Computed values

KNbO3(010) deposited on InGaSb2(100) [zincblende (110)] was studied in r2SCAN+rVV10, where its W_sep equals 0.49 J/m2, its shortest nearest-neighbor distance across the interface equals 1.85 Å and its interface dipole barrier equals -0.79 eV. Within r2SCAN+rVV10 with dielectric-dependent hybrid r2SCAN band edges, CdSnP2(100) on top of AlGaAs2(001) [zincblende (100)], fit 4 (remark: not checked against measurements) is found to have a valence band offset ΔEv (positive if lower in AlGaAs2) of -0.10 eV and a conduction band offset ΔEc (positive if lower in AlGaAs2) of -0.67 eV. MgAu(110) deposited on CdTe(110) was studied in r2SCAN+rVV10 (remark: this method failed a lab check: work of separation), where its W_sep equals 0.90 J/m2. Within r2SCAN+rVV10 with HSE06 band edges, Pd4S(100)/CaNb2O6(100) (remark: this method failed a lab check: a barrier's change between two metals on one substrate) is found to have a ΦBn of 2.74 eV and a ΦBp of 2.54 eV.